{"compound": "ScCuZnP2", "space_group": "P3m1", "method": "r2SCAN+rVV10", "net magnetization [μB per atom]": 0.00}
{"compound": "Mo2N3", "space_group": "C2/m", "method": "r2SCAN", "net magnetization [μB per atom]": 0.00}
{"compound": "LiHf2Os3Si3", "space_group": "Amm2", "method": "PBEsol", "net magnetization [μB per atom]": 0.00}
{"compound": "Cs2ICl", "space_group": "I4/mmm", "method": "r2SCAN+rVV10", "net magnetization [μB per atom]": 0.00}
{"compound": "CaGa4", "space_group": "C2/m", "method": "r2SCAN", "net magnetization [μB per atom]": 0.00}
{"compound": "LaAgSi", "space_group": "I41md", "method": "r2SCAN+rVV10", "net magnetization [μB per atom]": 0.00}
{"compound": "Cu2Hf5S12", "space_group": "R-3m", "method": "r2SCAN", "net magnetization [μB per atom]": 0.00}
{"compound": "Pb3Mg4TiO12", "space_group": "P1", "method": "r2SCAN+rVV10", "net magnetization [μB per atom]": 0.00}
{"compound": "LaNCl", "space_group": "C2/m", "method": "r2SCAN+rVV10", "net magnetization [μB per atom]": 0.00}
{"compound": "cubic antiperovskite Sr3AsN", "method": "r2SCAN+rVV10", "net magnetization [μB per atom]": 0.00}
{"compound": "LiPbF3", "space_group": "P4mm", "method": "r2SCAN", "net magnetization [μB per atom]": 0.00}
{"compound": "KCoS2", "space_group": "R-3m", "method": "r2SCAN+rVV10", "net magnetization [μB per atom]": 0.00}
{"compound": "2M-WS2", "method": "r2SCAN+D4", "net magnetization [μB per atom]": 0.00}
{"compound": "ScOBr", "space_group": "Pmmn", "method": "r2SCAN+rVV10", "net magnetization [μB per atom]": 0.00}
{"compound": "Th2ZrIr3Sn3", "space_group": "Amm2", "method": "PBEsol", "net magnetization [μB per atom]": 0.00}
{"compound": "α-La2S3", "method": "r2SCAN", "net magnetization [μB per atom]": 0.00}
{"compound": "HoNiTe2", "space_group": "P-3m1", "method": "r2SCAN", "remark": "4f moments left out; the magnetic order is undecided", "net magnetization [μB per atom]": 0.13}
{"compound": "PdAuCd2", "space_group": "Fm-3m", "method": "PBE", "net magnetization [μB per atom]": 0.00}
{"compound": "La2Hf5Be12", "space_group": "R-3m", "method": "r2SCAN", "net magnetization [μB per atom]": 0.00}
{"compound": "delafossite CuInO2", "method": "r2SCAN", "net magnetization [μB per atom]": 0.00}
{"compound": "LaGa2", "space_group": "P4/nmm", "method": "PBE", "net magnetization [μB per atom]": 0.00}
{"compound": "YTc2", "space_group": "P63/mmc", "method": "PBE", "net magnetization [μB per atom]": 0.00}
{"compound": "Ba4CuTa3O12", "space_group": "Cm", "method": "r2SCAN", "net magnetization [μB per atom]": 0.00}
{"compound": "CdAl2Te4", "space_group": "I-42m", "method": "r2SCAN", "net magnetization [μB per atom]": 0.00}